Crystal & Case & Theory & Remark & 0/-1 trap level above the valence band edge of amorphous InGaZnO$_4$ [eV] \\
\hline
Mg_Ga near the a-SiO$_2$/a-InGaZnO$_4$ interface & distance from interface 1 into the amorphous InGaZnO$_4$: 2.7 Å & TASK & one site in one model; a metastable level in HSE06; the glass itself may hold the carrier; the same calculation in HSE06 missed its lab check & 0.07 \\